DFT results

| Formula | Space group | System | Functional | Remark | Result |
|---|---|---|---|---|---|
| Ca-Mg-Au-In compound CaMgAu4In2 | R-3m | - | PET-OMat-S (machine-learned potential) | - | lowest optical phonon at the zone centre (negative if imaginary) 38.13 cm⁻¹ |
| InAl3PAs3 | R3m | (11-20) surface, 10.1 Å film | HSE06 hybrid DFT | - | electron affinity 4.25 eV |
| lutetium scandium aluminum nitride Lu5ScAl2N | I4mm | - | PET-OMAD-S (machine-learned potential) | - | energy of formation -0.61 eV/atom |
| AuAg4Sn | Pm | - | MS-PBEl | - | density of states within about 0.4 eV of the Fermi level 0.255 states/eV per atom |
| LiSr2RuO6 | Fm-3m | neutral Ru vacancy, 40-atom cell | optB88-vdW | - | density of states within about 0.4 eV of the Fermi level 0.658 states/eV per atom |
| V-Ni compound VNi | P4/nmm | neutral nickel-site vacancy, 32-atom cell, Ni-rich growth conditions | r²SCAN+rVV10 | - | defect formation energy 1.92 eV |
| BaPd5Ga2 | Immm | - | DFT (PBEsol) | - | energy of formation -0.62 eV/atom |
| palladium telluride Pd3Te2 | Cmcm | - | r²SCAN+SOC | - | density of states within about 0.4 eV of the Fermi level 0.534 states/eV per atom |
| Sr-Cu-Al compound Sr2Cu3Al6 | P-62m | (10-10) slab, slab thickness = 6.7 Å | v2-sregTM | - | work function 3.30 eV |
| Rb4IrO4 | C2/m | - | DFT (PBEsol) | doubtful | calculated widest gap near the Fermi level 0.300 eV |
| Eu2O2S(10-11) surface | P-3m1 | slab thickness = 8.9 Å | r2SCAN meta-GGA | - | net moment 2.40 μB/atom |
| Ga2Te5 | C2/m | - | BEEF-vdW | doubtful | hole mass (harmonic mean over directions) 0.359 m_e |
| Br5ClCs2Ir | I4mm | - | r²SCAN+rVV10 | - | density of states within about 0.4 eV of the Fermi level 0.565 states/eV per atom; spin polarisation near the Fermi level -52.60 %; largest spin moment on one atom 0.547 μB |
| Ti-Cu-Al compound Ti2CuAl | P3m1 | - | HISS | - | density of states within about 0.4 eV of the Fermi level 0.589 states/eV per atom |
| bismuth telluride Bi2Te3 | - | two-dimensional structure | HLE16 | - | ionization energy 6.53 eV |
| LuBiO4 | P2/c | - | PET-MAD-S 1.6 (machine-learned potential) | doubtful | volume 12.6 Å³/atom |